orthorhombic GeMgN2 was studied in HSE06, with r2SCAN's spin-orbit correction, where its calculated band gap in the photodiode equals 4.18 eV.
CaPrSi3 (space group P21/m) was studied in DFT (r2SCAN) (remark: 4f levels left out), where its calculated band gap equals 0.0 eV.
Within DFT (r2SCAN), B4Ir6La (space group P6/mmm) is found to have a share of the positive part of the expansion at 300 K that modes with a negative Grüneisen parameter cancel, by r2SCAN of 0.00 % and a mean linear thermal expansion at 300 K in the full quasi-harmonic approximation by r2SCAN of 6.3 10⁻⁶/K.
C3HfNb2 (space group P-3m1) was studied in Eliashberg theory (on r2SCAN's linear response, with PBEsol's spin-orbit correction), where its coherence length without defects in r2SCAN, with any correction for spin-orbit coupling equals 78 nm, its product of λ and the phonons' mean square energy in r2SCAN, with any correction for spin-orbit coupling equals 1190 meV² and its logarithmic mean energy of the phonons that couple in r2SCAN, with any correction for spin-orbit coupling equals 28.3 meV.